Computed values

Q: What does PET-OMat-S (machine-learned potential) give for LaCo2GeSi (I4mm, #107) (remark: without LO-TO splitting)?
A: The highest optical phonon frequency at Γ is 369 1/cm.

Q: What does DFT (r2SCAN) give for SrPbTi2O6 (Pmm2, #25) (remark: without LO-TO splitting)?
A: The highest optical phonon frequency at Γ is 723 1/cm.

Q: What does DFT (r2SCAN) give for K2Tl3InBr6 (C2, #5) (+1.5% biaxial strain parallel to (001)) (remark: without LO-TO splitting)?
A: The highest optical phonon frequency at Γ is 124 1/cm.

Q: What does DFT (r2SCAN) give for ordered Mg0.25Zn0.75O (P-4m2, #115) (remark: without LO-TO splitting)?
A: The highest optical phonon frequency at Γ is 615 1/cm.